DFT results

At the r²SCAN level, the (10-10) surface of Ni2Ge (P63/mmc) (ending in NiGe over 2 Ni) shows a tensile surface stress τ averaged over in-plane directions of 5.1 N/m. According to r²SCAN, the (100) ε-Cu3Sn surface (#59) (top layer Cu3Sn, then Cu3Sn) has a tensile surface stress τ averaged over in-plane directions of 3.4 N/m. At the r²SCAN+U level, the (010) surface of wolframite-type MnMoO4 (P2/c) (ending in 2 O over Mn) shows a tensile surface stress τ averaged over in-plane directions of 0.8 N/m. According to r²SCAN, the (001) orthorhombic TaCoB2 surface (#62) (top layer B, then Ta) has a tensile surface stress τ averaged over in-plane directions of 4.3 N/m. At the r²SCAN+rVV10 level, the (010) monoclinic VSe4 surface (#15) (top layer Se, then 2 Se) shows a tensile surface stress τ averaged over in-plane directions of 0.0 N/m. At the r²SCAN level, the (10-11) surface of Hf3Al4C6 (R-3m) (ending in C over Hf and Al) shows a tensile surface stress τ averaged over in-plane directions of 0.1 N/m. According to r²SCAN, the (10-11) delafossite PdRhO2 surface (top layer a half-occupied layer of Rh, then O) has a tensile surface stress τ averaged over in-plane directions of -0.5 N/m. At the r²SCAN level, the (100) monoclinic Y(SeO3)F surface (#11) (top layer F, then Se) shows a tensile surface stress τ averaged over in-plane directions of 0.6 N/m. According to r²SCAN, the (110) tetragonal Sc2FeZnC surface (#123) (top layer a half-occupied layer of Sc, then FeZnC) has a tensile surface stress τ averaged over in-plane directions of 0.3 N/m. According to r²SCAN, the (001) surface of LiCaSb (Pnma) (ending in Ca over Sb) has a tensile surface stress τ averaged over in-plane directions of -0.4 N/m. At the r²SCAN level, the (021) orthorhombic Y3Pt2Si2 surface (#63) (top layer a half-occupied layer of Pt, then Y) shows a tensile surface stress τ averaged over in-plane directions of 1.3 N/m. According to r²SCAN, the (100) tetragonal trinickel phosphide surface (top layer Ni, then P) has a tensile surface stress τ averaged over in-plane directions of 2.5 N/m. According to r²SCAN, the (10-10) hexagonal CaCdSn surface (#189) (top layer Ca, then Sn) has a tensile surface stress τ averaged over in-plane directions of 0.7 N/m. At the r²SCAN level, the (110) surface of Sr6Al7O16 (I-43d) (ending in half a plane of Al2O4 over Al, O, SrO2, AlO, Sr, 2 O, Sr2Al, 2 O, Sr, AlO, SrO2, O, Al and Al2O4) shows a tensile surface stress τ averaged over in-plane directions of 0.9 N/m. At the r²SCAN level, the (001) CrB-type calcium monosilicide surface (#63) (top layer CaSi, then CaSi) shows a tensile surface stress τ averaged over in-plane directions of 1.8 N/m. At the r²SCAN level, the (100) anti-ReO3 copper nitride surface (top layer a half-occupied layer of Cu, then Cu2N) shows a tensile surface stress τ averaged over in-plane directions of 1.6 N/m. At the r²SCAN+U level, the (111) monoclinic Sc2CrF8 surface (#12) (top layer F, then F and F) shows a tensile surface stress τ averaged over in-plane directions of 0.9 N/m. According to r²SCAN, the (111) surface of ScRh3 (Pm-3m) (ending in ScRh3 over ScRh3) has a tensile surface stress τ averaged over in-plane directions of 1.9 N/m. According to r²SCAN, the (110) D03-ordered triiron aluminide surface (top layer Fe3Al, then Fe3Al) has a tensile surface stress τ averaged over in-plane directions of 1.6 N/m. According to r²SCAN+rVV10, the (001) orthorhombic Ba3Ag4Bi4 surface (#71) (top layer a half-occupied layer of BaBi2, then Ba) has a tensile surface stress τ averaged over in-plane directions of 0.8 N/m. According to r²SCAN, the (131) monoclinic Sc6PTe3Se2 surface (#12) (top layer Sc, then Sc4PTe3Se2) has a tensile surface stress τ averaged over in-plane directions of 1.8 N/m. According to r²SCAN+rVV10, the (111) surface of rock-salt YTe (Fm-3m) (ending in half a plane of Y over Te) has a tensile surface stress τ averaged over in-plane directions of 0.1 N/m. According to r²SCAN, the (110) surface of UCu4Al8 (I4/mmm) (ending in half a plane of Cu over 2 Al) has a tensile surface stress τ averaged over in-plane directions of 1.1 N/m. At the r²SCAN+rVV10 level, the (131) surface of La6AsTe3S2 (C2/m) (ending in 3 La over AsTe3S2) shows a tensile surface stress τ averaged over in-plane directions of 1.1 N/m.